Formula & Symmetry & System & experiment & Method & Formation energy per atom [eV atom⁻¹] \\
\hline
Cs$_{2}$TlGaF$_{6}$ & Fm-3m, No. 225 & - & - & r2SCAN+rVV10 & -2.89 \\
NiNb3S6 & P6322 & - & - & PBE & -1.03 \\
NaSnN & P6$_{3}$mc, No. 186 & - & - & vdW-DF-cx & -0.18 \\
Sr$_{2}$Fe$_{3}$O$_{6}$Br & Fmm2, No. 42 & - & - & r²SCAN & -2.18 \\
KN$_{3}$ & C2/m, No. 12 & - & KN3 (I4/mcm): formation enthalpy = -0.33 kcal/mol & r²SCAN & -0.17 \\
La$_{2}$TeI$_{4}$ & C2/c, No. 15 & NM calculation & - & r2SCAN+D4 & -1.78 \\
Sc$_{3}$Os & Pm-3n, No. 223 & - & - & r²SCAN & -0.01 \\
β-TiPt & - & - & - & PBE & -0.78 \\
Na2O & P-62m & - & Na2O (Fm-3m): formation enthalpy = -1.43 eV/atom (298 K) & r²SCAN & -1.28 \\
TaNb$_{2}$S$_{6}$ & R-3m, No. 166 & - & - & r2SCAN+D3 & -1.18 \\
NaCuCl$_{2}$ & R-3m, No. 166 & - & - & PBE & -1.14 \\
LiHf$_{2}$AsS$_{3}$ & P-1, No. 2 & NM calculation & - & r²SCAN & -1.53 \\
Na$_{2}$FeO$_{4}$ & Cmcm, No. 63 & - & Na2FeO4 (phase not stated): formation enthalpy = -251 kcal/mol, or -1.55 eV/atom & r2SCANh & -1.37 \\
Ac$_{6}$NiMn$_{5}$O$_{18}$ & P-3, No. 147 & - & - & r2SCAN+U & -2.96 \\
PbCuVO$_{4}$(OH) & Pnma, No. 62 & - & - & r²SCAN & -1.71 \\
PbFeSb2Te5 & P42/m & - & - & r2SCAN+rVV10 & -0.08 \\
Cs2NaGaF6 & R-3m & - & - & r²SCAN & -3.07 \\
UMn$_{2}$ & C2/m, No. 12 & - & - & r²SCAN & 0.16 \\
UCrB4 & Pbam & - & - & r²SCAN & -0.57 \\
CeU$_{2}$O$_{6}$ & P-1, No. 2 & - & - & r2SCAN+U & -3.74 \\
Bi(OH)F2 & P1 & - & - & r2SCAN+rVV10 & -1.98 \\
Li$_{3}$Mn$_{2}$SnAs & P4mm, No. 99 & - & - & r²SCAN & -0.47 \\
EuB$_{3}$O$_{6}$ & R3, No. 146 & - & - & r²SCAN & -2.75 \\
RbTlI$_{2}$ & I4$_{1}$/amd, No. 141 & - & - & r²SCAN & -1.24 \\